Calculated properties

Task: estimate the r²SCAN result for PdIn (#194) (constrained to the AuIn lattice).
Answer: ⟨dNN⟩ 2.831 angstrom and average nearest-neighbor distance at the 8-coordinate Pd site 2.838 angstrom

Task: estimate the r²SCAN result for BaCaZnCd (F-43m) (on the lattice of BaCaZnIn).
Answer: ⟨dNN⟩ 3.458 angstrom and average nearest-neighbor distance at the 8-coordinate Cd site 3.458 angstrom

Task: estimate the r²SCAN result for TaGe2 (P6222) (+0.75% shear strain between [0001] and [1-100]).
Answer: ⟨dNN⟩ 2.659 angstrom, minimum first-shell coordination distance d_min of Ta 2.669 angstrom and maximum distance from Ta to its first-shell neighbors 2.894 angstrom

Task: estimate the r²SCAN result for GaAl4As2Bi3 (#119) (constrained to the GaAl4As2Sb3 lattice).
Answer: ⟨dNN⟩ 2.574 angstrom and average nearest-neighbor distance at the 4-coordinate Bi site 2.665 angstrom

Q: What does r²SCAN give for CdHg3Te4 (#38) ([001], [100] shear strain component = +1.8%)?
A: The ⟨dNN⟩ is 2.841 angstrom, the minimum first-shell coordination distance d_min of Cd is 2.836 angstrom and the maximum distance from Cd to its first-shell neighbors is 2.845 angstrom.

Q: What does HSE06 give for WAlO4 (C2/m) (+3% shear strain between [100] and [010])?
A: The ⟨dNN⟩ is 1.892 angstrom, the minimum first-shell coordination distance d_min of Al is 1.884 angstrom and the maximum distance from Al to its first-shell neighbors is 1.931 angstrom.

Task: estimate the r²SCAN result for K2ThSnS4 (#10) (constrained to the Tl2ThSnS4 lattice).
Answer: ⟨dNN⟩ 2.918 angstrom and average nearest-neighbor distance at the 6-coordinate K site 3.251 angstrom

Q: What does r²SCAN+D3(BJ) give for Hf2SnS4TeSe (#8) ([100], [010] shear strain component = +1.12%)?
A: The ⟨dNN⟩ is 2.572 angstrom, the minimum first-shell coordination distance d_min of Te is 2.890 angstrom and the maximum distance from Te to its first-shell neighbors is 2.985 angstrom.

Task: estimate the PBEsol result for MgPbHg2S4 (#8) (constrained to the MgCdHg2S4 lattice).
Answer: ⟨dNN⟩ 2.471 angstrom and average nearest-neighbor distance at the 4-coordinate Pb site 2.758 angstrom

Task: estimate the r²SCAN result for Zn4SSe3 (P3m1) (-1.5% biaxial strain in the (0001) plane, other dimensions held).
Answer: ⟨dNN⟩ 2.383 angstrom, minimum first-shell coordination distance d_min of S 2.321 angstrom and maximum distance from S to its first-shell neighbors 2.359 angstrom

Q: What does r²SCAN give for MgAg4Sn (F-43m) (on the lattice of MgCu4Sn)?
A: The ⟨dNN⟩ is 2.611 angstrom and the average nearest-neighbor distance at the 6-coordinate Ag site is 2.471 angstrom.

Q: What does PBEsol give for CaTa2O6 (#123) (constrained to the SrTa2O6 lattice)?
A: The ⟨dNN⟩ is 2.049 angstrom and the average nearest-neighbor distance at the 12-coordinate Ca site is 2.707 angstrom.

Task: estimate the PBEsol result for Sn4CdTe5 (#79) (constrained to the Sn4GeTe5 lattice).
Answer: ⟨dNN⟩ 3.063 angstrom and average nearest-neighbor distance at the 5-coordinate Cd site 3.049 angstrom

Q: What does PBEsol give for Pb4GeSe2Te3 (#160) (constrained to the Pb4SnSe2Te3 lattice)?
A: The ⟨dNN⟩ is 3.092 angstrom and the average nearest-neighbor distance at the 6-coordinate Ge site is 3.027 angstrom.

Task: estimate the r²SCAN result for YSO (#64) (constrained to the LaSO lattice).
Answer: ⟨dNN⟩ 2.255 angstrom and average nearest-neighbor distance at the 4-coordinate Y site 2.357 angstrom

Q: What does PBEsol give for ZrFe5O3 (#157) (constrained to the ZrTi5O3 lattice)?
A: The ⟨dNN⟩ is 1.966 angstrom and the average nearest-neighbor distance at the 3-coordinate Fe site is 2.219 angstrom.